Computed values

ωB97M-V//ωB97X-D3(BJ) gives the gas-phase abstraction Ni(EtCp)2 + OH → Ni(cyclo[C(CH2CH2)CHCHCHCH])(EtCp) + H2O (remark: this method missed its lab check on transition metals' reaction enthalpies) a H(products) − H(reactants) at 298 K of -59.2 kJ mol⁻¹, a free enthalpy of reaction Δ<sub>r</sub>G at 100 °C and 1 bar of -53.4 kJ mol⁻¹, a free enthalpy of reaction Δ<sub>r</sub>G at 200 °C and 1 bar of -52.3 kJ mol⁻¹, a free enthalpy of reaction Δ<sub>r</sub>G at 300 °C and 1 bar of -51.3 kJ mol⁻¹ and a free enthalpy of reaction Δ<sub>r</sub>G at 400 °C and 1 bar of -50.4 kJ mol⁻¹.